Calculated properties

RhF6* + B* → RhF5* + BF* over Rh(111) at an B precoverage of 23.8 per nm², 1.01 nm² surface supercell; RPBE//rev-vdW-DF2 (remark: the layer has a lower arrangement that the search missed; the barrier may be too high, as the path starts above the reactants' lowest state; the surface itself rearranges; the layer rearranges into a lower form than its reference; only an estimate, as no saddle converged; further bonds break past the saddle); transition-state energy relative to that on the clean surface, both referenced to the gas phase: -2.79 eV
reaction Ir(EtCp)(chd)* → Ir(EtCp)* + chd* on Ir(211) precovered with 5.5 H per nm², 1.82 nm² cell, chd: 1,3-cyclohexadiene; rev-vdW-DF2 (remark: this method missed its lab check on clean surfaces' barriers; DFT didn't follow the whole path; the saddle is mainly another motion than the bond's breaking; the clean surface's value is doubtful); transition-state energy relative to that on the clean surface, both referenced to the gas phase: 2.12 eV
reaction Ru(EtCp)(dmpd)* → Ru(EtCp)* + dmpd* on Ru(10-15) precovered with 5.9 O per nm², 1.69 nm² cell, dmpd: 2,4-dimethylpentadienyl; r2SCAN+rVV10//rev-vdW-DF2 (remark: the same calculation in rev-vdW-DF2 missed its lab check on clean surfaces' barriers; the barrier may be far too high, as the path may not begin at the reactant's lowest pose; the layer rearranges into a higher form than its reference, and a lower one may exist; the search may have missed a lower arrangement of the layer; the clean surface was searched harder than the layer); transition-state energy relative to that on the clean surface, both referenced to the gas phase: 1.88 eV
step SiH3CH3* → SiH2CH3* + H* on Cp-precovered NiSi(111) (Ni/Si termination, 1.9 Cp nm⁻²), 1.54 nm² surface supercell; rev-vdW-DF2 (remark: this method missed its lab check on clean surfaces' barriers; the clean surface's cell may differ in width); transition-state energy relative to that on the clean surface, both referenced to the gas phase: 0.06 eV